First-principles data

Calculations on a Ge-for-Sb substitution (Ge_Sb) (site 6 of 6) in Al5InSb6 (space group Pm, #6) (1 in 12) with PET-OMat-S (machine-learned potential) yield a substitution energy E_sub of 0.61 eV.
With MACE-MPA-0 (machine-learned potential), we obtain for an O-for-N substitution (O_N) (next to 3 Nb and 3 Zr) in N6Nb3TaZr2 (space group Pm, #6) (1 in 12) a substitution energy E_sub of -1.09 eV.
Calculations on Zr substituting for Pt in PtCu3 (space group Pm-3m) (1 in 8) with HSE06 yield a substitution energy E_sub of 0.84 eV.
Calculations on an In-for-Cd substitution (In_Cd) (site 3 of 3) in ordered Cd0.5Hg0.5Te (space group P3m1, #156) (1 in 9) with vdW-DF2 (remark: doubtful: it includes the strain energy of another functional's geometry) yield a substitution energy E_sub of 0.40 eV.
With PBEsol+D3(BJ), we obtain for a F-for-O substitution (F_O) in ClH2LiO (space group Pmma, #51) (1 in 8) (remark: doubtful: it includes the strain energy of another functional's geometry) a substitution energy E_sub of 4.50 eV.
With PET-MAD-S 1.6 (machine-learned potential), we obtain for Ag substituting for Ti (site 1 of 3) in Ti3TaAl8 (space group Amm2) (1 in 9) a substitution energy E_sub of 1.83 eV.
With r2SCAN, we obtain for a Hf-for-Ti substitution (Hf_Ti) in O8Si2TiZr (space group Cm, #8) (1 in 4) (remark: doubtful) a substitution energy E_sub of -1.42 eV.
With r2SCAN, we obtain for a Mo-for-Nb substitution (Mo_Nb) (next to 12 Co, 1 Nb and 3 Pt) in Co8Nb3Pt (space group P3m1, #156) (1 in 9) (remark: not the ground state; doubtful) a substitution energy E_sub of 0.88 eV.